Simulation summary

Q: What does r2SCAN give for KNaBeF4 [P21/m]?
A: The nearest-neighbour bond length d(Be–F) is 1.53 Å, the nearest-neighbour bond length d(Na–F) is 2.31 Å and the nearest-neighbour bond length d(K–F) is 2.56 Å.